First-principles data

| Formula | Space group | System | Method | Remark | Result |
|---|---|---|---|---|---|
| (101) GaNi2Ti2 surface | P4/mbm | slab thickness = 9.6 Å | DFT-LDA | doubtful: it includes the strain energy of another functional's geometry | surface energy per unit area 2.40 J/m2 |
| L10 NiPt | - | As_Ni center, with 12.5% arsenic | DFT (PBEsol) | - | density of states within about 0.4 eV of the Fermi energy 1.416 states/eV per atom; spin polarisation of the electronic states near the Fermi level -35.01 %; net spin magnetisation per cell 5.84 μB; largest on-site spin moment 0.670 μB |